Computed values

Formula & Case & Method & Remark & Result \\
\hline
Gd-doped tetragonal (P42/nmc) Hf0.5Zr0.5O2 with Gd on 18.8% of cation sites and compensating vacancies on 4.69% of O sites & no applied stress, one SQS realization with cell contents Hf13Zr13Gd6O61 & r2SCAN+rVV10 & this method missed its lab check; the tetragonal cell is distorted, and is tetragonal only on average; nearer to cubic than to tetragonal & mean strain-clamped static permittivity, electronic plus ionic 30.1; smallest eigenvalue of the static ε_r tensor at zero strain change 26.6; intermediate principal value of the clamped static dielectric tensor 29.4; largest eigenvalue of the static dielectric tensor at fixed strain 34.3 \\
vacancy-compensated Sb-doped Pca2₁ ZrO2, Sb on 6.25% of cation sites and vacancies on 1.56% of O sites & no applied stress, one SQS realization with cell contents Zr30Sb2O63 & HSE06 hybrid DFT & - & mean strain-clamped static permittivity, electronic plus ionic 25.7; κ along the long axis a (static, fixed strain) 22.7; strain-clamped static dielectric constant ε_bb 27.2; ε_33^S (static, polar axis c) 27.3 \\